Simulation summary

Within DFT-r2SCAN, the Y-Hf-Ga compound Y$_3$HfGa$_{12}$ in P4/mmm, no. 123 is found to have a net magnetic moment μ of 0.00 μB per atom.
Within RPBE, a (010) slab of Pd$_{13}$B$_2$ (palladium boride) in P$\bar{1}$, no. 2 is found to have a work function Φ of 4.50 eV.
Within DFT-r2SCAN, a (041) slab of La$_3$Cu$_2$Si$_3$ (lanthanum copper silicide) in Cmcm, no. 63 is found to have a γ$_{surf}$ of 0.99 J/m2.
Within rev-vdW-DF2, MgGa$_2$Se$_4$ (magnesium gallium selenide) in R$\bar{3}$m, no. 166 is found to have a volume of 24.6 Å3/atom.
A (114) slab of Pd-Ag-Bi compound Pd$_{12}$AgBi$_3$ in P4/mmm, no. 123 was studied in DFT-r2SCAN, where its work function Φ equals 4.64 eV.
A (11$\bar{2}$2) slab of Zr$_5$RuSb$_3$ (zirconium ruthenium antimonide) in P6$_3$/mcm, no. 193 was studied in DFT-PBEsol, where its work function Φ equals 3.86 eV.
Within r²SCAN+rVV10, AgIn$_3$As$_2$Te$_2$ in C2, no. 5 is found to have a shear modulus of 19 GPa and an elastic modulus (E) of 50 GPa.
AlVO$_3$ (aluminum vanadium oxide) in R$\bar{3}$, no. 148 was studied in a search for hops corrected in HSE06 (with a learned potential, which alone relaxed some or all structures), where its O vacancy migration barrier for 3D diffusion (HSE06) equals 1.37 eV.
BaLa$_3$MgAlO$_8$ in Amm2, no. 38 was studied in DFT-r2SCAN, where its E$_f$ equals -3.41 eV atom⁻¹.
Within DFT-r2SCAN, a (100) slab of Ti$_2$C (titanium carbide) in Fd$\bar{3}$m, no. 227 (remark: on (100), with the saddle 0.24 eV below the gas) is found to have a kinetic barrier to dissociative adsorption of NH$_3$ gas with the r2SCAN meta-GGA of 0.00 eV.
Zr$_4$Ga$_3$Ge (zirconium gallium germanide) in Pmma, no. 51 was studied in DFT-r2SCAN, where its density ρ equals 7.03 g/cm³, its energy relative to the most stable decomposition products equals 23 meV/atom, its atomization energy per atom equals 5.16 eV atom⁻¹ and its DOS at the Fermi level equals 0.53 per eV per atom.
ScHf$_3$N (scandium hafnium nitride) in Pm$\bar{3}$m, no. 221 was studied in RPA on RPBE's orbitals, for r²SCAN's lowest face, where its surface formation energy calculated within the random-phase approximation (RPA) equals 1.83 J/m2.
Within DFT-r2SCAN, a (321) slab of Ho-Tl compound HoTl in Pm$\bar{3}$m, no. 221 is found to have a work function Φ of 3.54 eV.
Within r²SCAN+rVV10, a (100) slab of Cd$_3$Bi$_4$Sb$_2$ (cadmium bismuth antimonide) in P$\bar{1}$, no. 2 is found to have a γ$_{surf}$ of 0.46 J/m2.
Y$_2$TeSe in R3m, no. 160 was studied in r²SCAN+rVV10, where its K$_0$ equals 76 GPa.
CeHf$_3$O$_8$ (cerium hafnium oxide) in P$\bar{1}$, no. 2 was studied in DFT-r2SCAN, where its calculated VBM–CBM gap equals 2.39 eV.